DFT results

Within HSE06+D3, ScInSe3 (#36) is found to have a computed E_g of 1.93 eV.